Calculated properties

Q: What does rev-vdW-DF2 give for the band of the antisymmetric Ti-Cl stretch of Cl bonded to Ti (mixed with the bend of OH bonded to Hf and Ti; skeletal bend at Ti bonded to three Cl and two O; the lower in wavenumber of 2 such; one mode per cell) at the reacting site after the step Hf-O-H* + TiCl4 → Hf-O-TiCl3* + HCl (earlier: HfCl4 binds at O-H and loses Cl as HCl, then H2O replaces the grafted group's Cl with OH, releasing HCl (three times)) on low-cristobalite SiO2(101) (single-silanol coverage: 4.9 nm⁻²) (1.6 nm² cell) (remark: the product may have lower forms)?
A: The average length of the stretching bonds is 2.205 angstrom.

Task: estimate the HSE06 result for the yttrium-tantalum pair (Y_Hf–Ta_Hf) in monoclinic HfO2 (charge -1, spin 1/2, about C1 symmetry, nucleus: O with 1 Hf at 2.00 Å, 1 Ta at 2.02 Å and 1 Y at 2.28 Å, 2.02 Å from the atom with the most spin).
Answer: Fermi contact hyperfine coupling a_iso of ¹⁷O 4.71 MHz, axial component of the ¹⁷O hyperfine tensor, (A∥ − A_iso)/2 -3.79 MHz, ¹⁷O NQCC -1.97 MHz, η_Q 0.72, spin-up minus spin-down electron count in the atom's Voronoi cell 0.039 electrons and integrated s spin density inside the atomic PAW sphere -0.001 electrons